1. monoclinic ZrCl4 (space group C2/m): derived from perturbation theory for the dielectric response (r²SCAN) largest principal refractive index 1.90, largest principal Born effective charge of Zr 5.61 e
2. K4HfTe3Cl2 (space group P21/m): derived from perturbation theory for the dielectric response (r²SCAN) largest principal refractive index 2.48, largest principal Born effective charge of Hf 6.96 e
3. orthorhombic TlCuTe (space group Pnma): derived from perturbation theory for the dielectric response (r²SCAN) largest principal refractive index 4.68, mean Born dynamical charge on Tl 2.75 e
4. SnS2 (space group Pnnm): derived from perturbation theory for the dielectric response (r²SCAN) largest principal refractive index 3.26, mean Born dynamical charge on Sn 4.83 e
5. monoclinic ScI3Cl2 (space group C2/c): derived from perturbation theory for the dielectric response (r²SCAN) largest principal refractive index 2.23, largest principal Born effective charge of Sc 5.24 e
6. tetragonal LiHg2InTe4 (space group I-42m): derived from perturbation theory for the dielectric response (r²SCAN) largest principal refractive index 3.02, mean Born dynamical charge on In 2.77 e
7. monoclinic TlInSn2S4 (space group C2/m): derived from perturbation theory for the dielectric response (r²SCAN) largest principal refractive index 3.23, mean Born dynamical charge on In 3.94 e
8. trigonal ZrV2O6F2 (space group P-3m1): derived from perturbation theory for the dielectric response (r²SCAN) largest principal refractive index 2.02, largest principal Born effective charge of Zr 8.25 e
9. rhombohedral LiBi2InTe4 (space group R-3m): derived from perturbation theory for the dielectric response (r²SCAN) largest principal refractive index 5.48, mean Born dynamical charge on In 2.49 e
10. rhombohedral Pb3Bi2Se6 (space group R-3m): derived from perturbation theory for the dielectric response (r²SCAN) largest principal refractive index 4.28, mean Born dynamical charge on Pb 4.50 e
11. rhombohedral Pb3SnTe4 (space group R-3m): derived from perturbation theory for the dielectric response (r²SCAN) largest principal refractive index 5.27, mean Born dynamical charge on Pb 6.11 e
12. MoO3 (space group C2): derived from perturbation theory for the dielectric response (r²SCAN) largest principal refractive index 2.67, largest principal Born effective charge of Mo 10.75 e